Calculated properties

AlCoCuTa (P4mm, tetragonal) / DFT-r2SCAN / formation enthalpy: -0.21 eV/atom
FeGaRhZr (F-43m, cubic) / rMS-RPBEl (remark: doubtful: it includes the strain energy of another functional's geometry) / formation enthalpy: -0.62 eV/atom